Computed values

Compound & Symmetry & Case & Functional & Result \\
\hline
WRuAl2 intermetallic & I4/mmm & lattice fixed to that of WRuNi2 & SOGGA & calculated E_gap 0.00 eV \\
hafnium zinc nitride (Hf2ZnN) & P63/mmc & - & WC & calculated E_gap 0.00 eV \\
Hf4S9TeZr & P3m1 & - & LDA & atomic volume 21.4 Å³ per atom \\
yttrium zirconium carbide (YZrC2) & P4/mmm & - & r2SCAN+D3(BJ) & density of states within about 0.2 eV of the Fermi energy 0.433 states/eV per atom; mean carrier speed at the Fermi energy 6.245 10⁵ m/s; Drude plasma energy ħω_p averaged over directions 5.803 eV; ω_p (basal plane) 5.849 eV; ω_p ∥ c 5.710 eV; directionally averaged resistivity–mean free path product 9.788 10⁻¹⁶ Ω m² \\